Task: estimate the r2SCAN on r2SCAN+rVV10 geometries result for a surface Ga atom (bonded to 3 O, and to C of the adsorbate; 0.1 Å above the adsorbate-free surface's top heavy atom) beside reacted GaMe3 (split into C2H6Ga (on O) and CH3 (on Ga)) on clean β-Ga2O3(010) surface (θ = 0.73 nm⁻²) (remark: the surface is metastable, as it has a lower form; other products may be lower).
Answer: ground-state Bader charge of Ga 1.68 e and Bader atomic charge q(Ga) in the core-hole final state, hole charge counted 2.04 e

Q: What does DFT-r2SCAN give for interstitial Pt in wurtzite GaN (space group P63mc) (charge +4)?
A: The avg. Bader charge (2 Ga sites, 3.7 Å from defect center) is 1.64 e and the N Bader charge (one atom, 3.8 Å from the defect center) is -1.60 e.

Task: estimate the DFT-r2SCAN result for Ga_i diffusion in tetragonal ditungsten nitride (W2N) (space group No. 141).
Answer: Bader charge of Ga in the lowest-energy configuration -0.53 e, Ga magnetic moment in the lowest-energy configuration 0 μB, defect-induced volume change upon relaxation, lowest-energy state 23.2 Å3, nearest gallium-tungsten separation in the lowest-energy state 2.33 Å and nearest gallium-nitrogen separation in the lowest-energy state 2.88 Å

Q: What does DFT-r2SCAN give for a Te_As-Ga_As pair in zinc blende gallium arsenide (charge state -1)?
A: The Ga Bader charge (one atom, 1.5 Å from the defect center) is 0.41 e, the Ga Bader charge (one atom, 2.0 Å from the defect center) is -0.05 e, the avg. Bader charge (2 Ga sites, 3.1 Å from defect center) is 0.45 e, the avg. Bader charge (2 Ga sites, 3.3 Å from defect center) is 0.64 e, the avg. Bader charge (2 As sites, 3.5 Å from defect center) is -0.68 e and the Ga Bader charge (one atom, 4.2 Å from the defect center) is 0.44 e.

Q: What does r2SCAN on r2SCAN+rVV10 geometries give for a Ga atom (in C2H6Ga; bonded to 2 C, and to 2 Cl of the surface) of reacted GaMe3 (split into C2H6ClGa (with Cl from the slab, on Cl) and CH3 (on Ge)) on Si0.5Ge0.5(100)-(2×1), with one Cl on each dimer atom (coverage 0.82 per nm²) (remark: one random arrangement of the alloy; other products may be lower)?
A: The ground-state Bader charge of Ga is 1.34 e, the Bader atomic charge q(Ga) in the core-hole final state, hole charge counted is 1.60 e and the change in adsorbate Bader electron population from the ground state to the core-hole state (overestimates electron transfer) is 0.33.

Q: What does DFT-r2SCAN give for a Ga_Zr-C_O pair in monoclinic zirconia (charge -3, on the O site with 4 Zr at 2.15 to 2.27 Å, atom: Ga with 3 O at 1.90 to 2.06 Å and 1 C at 1.95 Å, part of the defect)?
A: The ground-state Bader charge of Ga is 1.70 e.

Task: estimate the r2SCAN on r2SCAN+rVV10 geometries result for a surface Ga atom (bonded to 4 O, and to N of the adsorbate; 0.9 Å below the adsorbate-free surface's top heavy atom) beside the adsorbed product of the step O-W(NtBu)2(NMe2)* + H2O → O-W(NtBu)2(OH)* + HNMe2 (earlier: W(NtBu)2(NMe2)2 binds at O-H and loses NMe2 as HNMe2) on InGaZnO4 (amorphous, 6.9 surface OH per nm²) (θ = 0.86 nm⁻²) (remark: one small patch, and a learned potential made the glass; the surface is metastable, as it has a lower form; the product may have lower forms).
Answer: ground-state Bader charge of Ga 1.88 e and Bader atomic charge q(Ga) in the core-hole final state, hole charge counted 2.23 e

Q: What does DFT-r2SCAN give for a Zn_Ga-S_As pair in CuAu-I ordered In0.5Ga0.5As (alternating In and Ga (001) planes (real alloy largely random), charge state 0)?
A: The Ga Bader charge (one atom, 4.3 Å from the defect center) is 0.68 e, the avg. Bader charge (2 In sites, 5.2 Å from defect center) is 0.71 e, the As Bader charge (one atom, 5.2 Å from the defect center) is -0.69 e and the Ga Bader charge (one atom, 5.2 Å from the defect center) is 0.68 e.